Calculated properties

| Compound | Space group | System | Theory | Remark | Result | observed |
|---|---|---|---|---|---|---|
| NbNiAl2 | I-4m2 | Zn substitutional on Al (site 1 of 2), sublattice concentration 1/18 | DFT-PBE | - | a-axis lattice constant 3.818 Å; unit cell dimension c 8.125 Å; mean dopant-site bond length (CN = 12) 2.745 Å; relative change in volume per atom -0.163 % | - |
| ZrWCO | R3m | Hf substitutional on Zr, sublattice concentration 1/7 | DFT-r2SCAN | doubtful: it includes the strain energy of another functional's geometry | ΔE_sub -0.11 eV | - |
| D022-TiGa3(1 0 0) surface | - | 3.8 Å thick layer | DFT-PBEsol | - | N(E) within ~0.2 eV of EF 0.848 states/eV per atom | - |
| W2S3Se | P-6m2 | neutral missing W atom (site 3 of 3), relative to the pure elements, supercell of 36 atoms | r2SCAN+rVV10 | doubtful: it includes the strain energy of another functional's geometry | energy of formation 6.35 eV | - |
| Sn2Ge6S3Se5 | Pm | ultrathin sheet, 2 ML | rSCAN | doubtful: the reference from which the result counts may be unsound | electron affinity 3.77 eV | - |
| baddeleyite-type HfO2(0 1 0) surface | - | 10.3 Å thick layer | DFT-PBEsol | - | E_surf 2.75 J m⁻² | - |
| BiSc2N3(0 1 0) surface | Immm | 4.8 Å thick layer | DFT-HSE06 | - | valence band maximum below the vacuum level 4.15 eV | - |
| Li4Ca4SbPAs2 | Fmm2 | - | PET-OMAD-S (machine-learned potential) | - | θD from the mean sound velocity 345.5 K | - |
| Li4Mg3Cd | R-3m | Au substituting for Mg (14-fold site), 16.7% Au | DFT (LDA) | - | N(E) within ~0.4 eV of EF 0.355 states/eV per atom | - |
| BiSbSe2Te | R3m | ultrathin sheet, 2 ML | PBE+D3(BJ) | - | reciprocal of the direction-averaged inverse hole effective mass 0.427 m_e | - |
| Cd2ZnS2Se(1 0 0) surface | I-4m2 | 8.1 Å thick layer | rev-vdW-DF2 | - | valence band maximum below the vacuum level 5.82 eV | - |
| Co2GeSi | P21 | (001) surface, 13.5 Å film | DFT-PBEsol | - | work function 4.57 eV | - |
| GeSiO4(1 0 0) surface | Cmmm | 9.2 Å thick layer | HSE06@PBE | - | calculated minimum direct band gap 4.229 eV | - |
| HfPtSi2 | Pmn21 | As substituting for Si (next to 3 Hf, 4 Pt and 3 Si), 1 in 16 | DFT-PBEsol | - | a-axis lattice constant 4.118 Å; b-axis length 5.682 Å; unit cell dimension c 5.272 Å; mean dopant-site bond length (CN = 10) 2.774 Å; relative change in volume per atom 1.349 % | - |
| FeB-type LaSi | Pnma | In substitutional on Si, with 12.5% indium | DFT-PBE | - | N(E) within ~0.4 eV of EF 0.834 states/eV per atom | - |
| wurtzite ZnSe | - | - | PBE+D3(BJ) | doubtful: it includes the strain energy of another functional's geometry | enthalpy of formation -0.65 eV/atom | ZnSe (α, F-43m): formation enthalpy = -164.5 kJ/mol, or -0.8525 eV/atom (298.15 K, vapour pressure) |
| ZrTiS4(0 1 0) surface | P2_1/m | 5.6 Å thick layer | DFT-PBE | - | calculated minimum direct band gap 0.619 eV | - |
| MgZn2SiO5 | P4/nmm | - | DFT-PBE | doubtful | reciprocal of the direction-averaged inverse hole effective mass 1.742 m_e | - |
| In2Ga3PAs4(1 0 0) surface | I-4m2 | 4.1 Å thick layer | TPSS | doubtful: it includes the strain energy of another functional's geometry | E_surf 0.42 J m⁻² | - |
| TiSe | - | slab cut parallel to the (001) plane, roughly 9 Å in thickness, outermost Se sites occupied by S | DFT-PBE | - | N(E) within ~0.2 eV of EF 1.009 states/eV per atom; spin polarization around the Fermi energy 23.70 %; highest spin magnetic moment among all atomic sites 0.594 μ_B | - |
| Sc3Al2N5 | I4/mmm | (110) surface, 4.3 Å film | SevenNet-0 (machine-learned potential) | - | E_surf 0.91 J m⁻² | - |
| Ge3Si3N8 | R-3m | - | DFT-r2SCAN | - | a-axis lattice constant 5.645 Å; unit cell dimension c 13.82 Å | - |
| HfZrAl6(1 0 0) surface | I4mm | 9.9 Å thick layer | DFT-PBEsol | - | work function 4.32 eV | - |
| BaAl4 | I4/mmm | Ge substitutional on Al (5-fold site), biaxial ε∥ = +1.5% on (001), doping level 1/20 | DFT (LDA) | - | N(E) within ~0.4 eV of EF 0.320 states/eV per atom | - |